Calculated properties

AuAg$_{3}$Sr$_{2}$ (Fmmm) | DFT-r2SCAN | Bader volume averaged over Sr sites 20.1 Å3 | Bader volume averaged over Ag sites 28.3 Å3 | Bader volume averaged over Au sites 32.4 Å3
Na2CuF5 (Imm2) | DFT-HSE06 | calculated minimum direct band gap 3.53 eV
ZnPdLaGe$_{2}$ (I-4m2) | DFT-r2SCAN | average Bader charge of La 1.52 e | average Bader charge of Pd -0.68 e | average Bader charge of Zn 0.22 e | average Bader charge of Ge -0.53 e
C$_{12}$H$_{26}$Cl$_{2}$N$_{2}$O$_{4}$Pd (P-1) | DFT-HSE06 | calculated band gap 3.99 eV
Ni$_{9}$VSi$_{2}$ (P4/mmm) | DFT-r2SCAN | bulk modulus 239 GPa
Fe$_{4}$BaB$_{4}$ (P4$_{2}$/n) | DFT-r2SCAN | closest B–B contact distance 1.78 angstrom | nearest-neighbour Fe–B distance 2.03 angstrom | nearest-neighbour Ba–B distance 2.87 angstrom
Al$_{2}$InY$_{2}$ (Cmmm) | DFT-r2SCAN | Bader volume averaged over Y sites 17.7 Å3 | Bader volume averaged over In sites 33.4 Å3 | Bader volume averaged over Al sites 23.4 Å3
Bi2MgO4 (P42/mbc) | DFT-HSE06 | calculated minimum direct band gap 3.40 eV | calculated band gap including spin-orbit coupling 3.26 eV | calculated min. direct gap (incl. SOC) 3.26 eV
PaMnBiO$_{6}$ (P312) | r2SCAN+U | electron DOS effective mass 8.4 mₑ | 300 K effective density of conduction-band states N$_{C}$ 6.1e+20 cm⁻³ | energy distance to the next-lowest conduction band with the same spin orientation 0.00 eV | m$_{h}$* 1.5 mₑ | m$_{dh}$* 1.4 mₑ | N$_{v}$ at room temperature 4.2e+19 cm⁻³
Bi$_{2}$Ca$_{2}$KCs (P4mm) | DFT-HSE06 | calculated band gap 1.50 eV
FeFr$_{4}$SbCl$_{12}$ (P4/mmm) | r2SCAN+U+rVV10 | size of the spin moment per iron atom with spin-orbit interaction included 4.08 μ_B
Y$_{2}$GeTaN$_{5}$ (Cmc2$_{1}$) | DFT-HSE06 | calculated band gap 1.14 eV
In$_{3}$Zr$_{3}$Hf$_{2}$ (Immm) | DFT-r2SCAN | maximum ρλ over the transport axes 26.3 ×10⁻¹⁶ Ω m²
ErPt2 (Fd-3m) | DFT-r2SCAN | DOS at the Fermi level 0.53 per eV per atom
RbCsGeSe$_{2}$S (C2/m) | r2SCAN+rVV10 shifted to the HSE06 gap | refractive index n along [010] at λ = 589 nm 1.97 | 589 nm refractive index along an indicatrix axis inclined at 63° to a 2.14 | n(589 nm) at 26° from c 2.18
Zn$_{3}$Au$_{2}$Ba$_{2}$ (C2/m) | DFT-r2SCAN | DOS at the Fermi level 0.63 per eV per atom